Simulation summary

Crystal, Symmetry, Theory, ΔHf [eV atom⁻¹]
F48In7PdSc8, No. 2, r2SCAN, -3.4
Cu5InY12, No. 71, PBEsol, -0.2
O28Si7TcY8, No. 8, r2SCAN0, -3.4
CdFeO3, Pnma, r2SCAN, -1.3